Simulation summary

FeCo2InC (P4/mmm, No. 123)
functional: DFT-r2SCAN
interband ε_2 at 3 eV: 9.1
interband ε_2 at 5 eV: 11

Sc4Rh2PdGa (R-3m, No. 166)
functional: DFT-r2SCAN
interband ε_2 at 0.5 eV: 81
interband ε_2 at 0.75 eV: 47
interband ε_2 at 1 eV: 22
interband ε_2 at 1.25 eV: 13
interband ε_2 at 1.5 eV: 8.1
interband ε_2 at 2 eV: 6.5

Y6PdAu5 (Cmmm, No. 65)
functional: DFT-r2SCAN
interband ε_2 at 0.5 eV: 56
interband ε_2 at 0.75 eV: 39
interband ε_2 at 1 eV: 24
interband ε_2 at 1.25 eV: 10
interband ε_2 at 1.5 eV: 5.1
interband ε_2 at 2 eV: 4.7

ZrAu4Ga2 (R-3m)
functional: DFT-r2SCAN
interband ε_2 at 0.5 eV: 104
interband ε_2 at 0.75 eV: 59
interband ε_2 at 1 eV: 39
interband ε_2 at 1.25 eV: 25
interband ε_2 at 1.5 eV: 16
interband ε_2 at 2 eV: 14

Ca2Au4ZnSi3 (P-4m2, No. 115)
functional: DFT-r2SCAN
interband ε_2 at 3 eV: 9.1
interband ε_2 at 5 eV: 6.1

TaGeSi (P3_212, No. 153)
functional: DFT-r2SCAN
interband ε_2 at 0.5 eV: 36
interband ε_2 at 0.75 eV: 20
interband ε_2 at 1 eV: 16
interband ε_2 at 1.25 eV: 22
interband ε_2 at 1.5 eV: 17
interband ε_2 at 2 eV: 20

CeRhSb (Pnma, No. 62)
functional: DFT-r2SCAN
interband ε_2 at 3 eV: 13
interband ε_2 at 5 eV: 9.3

Ag6AuSn (P-6m2)
functional: DFT-r2SCAN
interband ε_2 at 0.5 eV: 154
interband ε_2 at 0.75 eV: 97
interband ε_2 at 1 eV: 62
interband ε_2 at 1.25 eV: 37
interband ε_2 at 1.5 eV: 21
interband ε_2 at 2 eV: 11

La2GaSn (Amm2, No. 38)
functional: DFT-r2SCAN
interband ε_2 at 0.5 eV: 13
interband ε_2 at 0.75 eV: 12
interband ε_2 at 1 eV: 19
interband ε_2 at 1.25 eV: 19
interband ε_2 at 1.5 eV: 16
interband ε_2 at 2 eV: 18

SrPd4SbAs2 (P4/mmm)
functional: DFT-r2SCAN
interband ε_2 at 0.5 eV: 49
interband ε_2 at 0.75 eV: 29
interband ε_2 at 1 eV: 25
interband ε_2 at 1.25 eV: 16
interband ε_2 at 1.5 eV: 12
interband ε_2 at 2 eV: 9.8

Ti2WFe5B2 (P4/mbm)
functional: DFT-r2SCAN
interband ε_2 at 0.5 eV: 3.6
interband ε_2 at 0.75 eV: 8.2
interband ε_2 at 1 eV: 16
interband ε_2 at 1.25 eV: 35
interband ε_2 at 1.5 eV: 40
interband ε_2 at 2 eV: 40

Y5Ru4In (P4/mmm, No. 123)
functional: DFT-r2SCAN
interband ε_2 at 3 eV: 13
interband ε_2 at 5 eV: 8.3

Sc4Ru3Ga (R-3m, No. 166)
functional: DFT-r2SCAN
interband ε_2 at 0.5 eV: 92
interband ε_2 at 0.75 eV: 67
interband ε_2 at 1 eV: 39
interband ε_2 at 1.25 eV: 26
interband ε_2 at 1.5 eV: 20
interband ε_2 at 2 eV: 13

Sc2Hf2Zr3 (C2/m, No. 12)
functional: DFT-r2SCAN
interband ε_2 at 0.5 eV: 77
interband ε_2 at 0.75 eV: 46
interband ε_2 at 1 eV: 35
interband ε_2 at 1.25 eV: 28
interband ε_2 at 1.5 eV: 23
interband ε_2 at 2 eV: 21

Pd5AgSi (P4/mmm, No. 123)
functional: DFT-r2SCAN
interband ε_2 at 3 eV: 11
interband ε_2 at 5 eV: 5.2

MoSi2-type Hf2Cu (I4/mmm)
functional: DFT-r2SCAN
interband ε_2 at 0.5 eV: 62
interband ε_2 at 0.75 eV: 43
interband ε_2 at 1 eV: 39
interband ε_2 at 1.25 eV: 30
interband ε_2 at 1.5 eV: 25
interband ε_2 at 2 eV: 18

Ca2Pt4SnGe3 (P-4m2, No. 115)
functional: DFT-r2SCAN
interband ε_2 at 3 eV: 5.9
interband ε_2 at 5 eV: 7.2

Ag3PdF8 (R-3m)
functional: DFT-r2SCAN
interband ε_2 at 0.5 eV: 1.7
interband ε_2 at 0.75 eV: 0.44
interband ε_2 at 1 eV: 2.2
interband ε_2 at 1.25 eV: 5.6
interband ε_2 at 1.5 eV: 5.5
interband ε_2 at 2 eV: 3.0

Ca3Zn2Ge2 (C2/m)
functional: DFT-r2SCAN
interband ε_2 at 3 eV: 9.4
interband ε_2 at 5 eV: 5.3

europium digermanide (Cmmm, No. 65)
functional: DFT-r2SCAN
interband ε_2 at 0.5 eV: 47
interband ε_2 at 0.75 eV: 67
interband ε_2 at 1 eV: 47
interband ε_2 at 1.25 eV: 34
interband ε_2 at 1.5 eV: 30
interband ε_2 at 2 eV: 15

Sc3RuZn8 (P3m1)
functional: DFT-r2SCAN
interband ε_2 at 0.5 eV: 82
interband ε_2 at 0.75 eV: 59
interband ε_2 at 1 eV: 30
interband ε_2 at 1.25 eV: 30
interband ε_2 at 1.5 eV: 24
interband ε_2 at 2 eV: 20

CaLa2InO (P4/mmm)
functional: r²SCAN+rVV10
interband ε_2 at 3 eV: 8.0
interband ε_2 at 5 eV: 7.6

BaPd3Te2 (C2/m)
functional: DFT-r2SCAN
interband ε_2 at 3 eV: 8.7
interband ε_2 at 5 eV: 6.4

Nb3C2 (R-3c, No. 167)
functional: DFT-r2SCAN
interband ε_2 at 0.5 eV: 24
interband ε_2 at 0.75 eV: 26
interband ε_2 at 1 eV: 36
interband ε_2 at 1.25 eV: 33
interband ε_2 at 1.5 eV: 28
interband ε_2 at 2 eV: 28